1. surface reaction CH₃C(CH)CH₂(ads) + O(ads) → CH₃C(CH)CH(ads) + OH(ads) on Mo(110): RPBE//rev-vdW-DF2 (remark: not checked against measurements) reaction energy with each species adsorbed separately 0.70 eV
2. the reaction CH2CHCHO* + O* → CH2CHCO* + OH* on Rh(111): RPBE//rev-vdW-DF2 (remark: not checked against measurements) reaction energy with each species adsorbed separately 0.03 eV
3. the reaction CCCCC* → CCC* + C2* on Si-terminated tetragonal MoSi2(112): RPBE//rev-vdW-DF2 (remark: not checked against measurements; the surface itself rearranges) reaction energy with each species adsorbed separately 0.56 eV
4. surface reaction SiH₂F_ads → SiHF_ads + H_ads on C54-type TiSi₂(131) terminated by both Si and Ti atoms (axis convention a < b < c): RPBE//rev-vdW-DF2 (remark: not checked against measurements) reaction energy with each species adsorbed separately 0.14 eV
5. the reaction Co(EtCp)* + H* → Co* + EtCpH* on Al/Co-terminated CoAl(110), EtCpH: 1-ethylcyclopentadiene: RPBE//rev-vdW-DF2 (remark: this method puts whole depositions too far uphill; may include the slab's own magnetism; the program warned about an electronic state) reaction energy with each species adsorbed separately 1.38 eV
6. Si(100)-(2×1) slab fully H-capped at the dimers, one H per dimer atom, etch step F2(g) → F (on a further Si and a further Si) + F (on its neighbour Si), with the surface's Si-Si parted (the first reaction of F2 near the Ge-Si dimer bond of (*Si)2(*SiH)GeH; Ge in place of the reacting Si atom), surface unit cell of 1.18 nm²: HSE06-D3(BJ)//r²SCAN+rVV10 (remark: not checked against measurements) energy of reaction, separated reactants to product -5.70 eV
7. reaction Zr(N(CH3)2)(Cp)* → Zr(N(CH3)2)* + (Cp)* on Si-terminated ZrSi2(021) (axes c < a < b): r²SCAN+rVV10//rev-vdW-DF2 (remark: this method puts whole depositions too far uphill) reaction energy with each species adsorbed separately 1.13 eV
8. amorphous HfO2 with 6.7 OH per nm², reaction O-H* + Hf(OtBu)4 → O-Hf(OtBu)3* + tBuOH (Hf(OtBu)4 = tetrakis(tert-butoxo)hafnium) at a full inhibitor layer of acetic acid (bound by AcOH + OH* → C2H3O2* + H2O; 6.7 per nm²), less one molecule per cell,, 1.19 nm² cell: optB88-vdW//r²SCAN+rVV10 (remark: not checked against measurements; a surface atom is drawn up, over an unknown barrier; one patch of a glass that a learned potential made) E(adsorbed products) − E(separated reactants) -0.78 eV, overall reaction energy, separated reactants to separated products -0.29 eV
9. the reaction CH3CH2CH2CH3* → CH3CH2CH2CH2* + H* on Al-terminated θ-CuAl2(001): RPBE//rev-vdW-DF2 (remark: not checked against measurements) reaction energy with each species adsorbed separately 0.47 eV
10. CH₃CH₂NHCH₃(ads) → CH₃CHNHCH₃(ads) + H(ads) on the Ru(0001) surface: r²SCAN+rVV10//rev-vdW-DF2 (remark: not checked against measurements) reaction energy with each species adsorbed separately -0.42 eV
11. reaction cyclo[CH(SiI)CHCHCHCH]* → cyclo[CH(Si)CHCHCHCH]* + I* on Si-terminated TiSi(210) (axes b < c < a): RPBE//rev-vdW-DF2 (remark: not checked against measurements) reaction energy with each species adsorbed separately 0.23 eV
12. CH₂NH₂(ads) → CHNH₂(ads) + H(ads) on the Cu(111) surface: rev-vdW-DF2 (remark: not checked against measurements) reaction energy with each species adsorbed separately 0.49 eV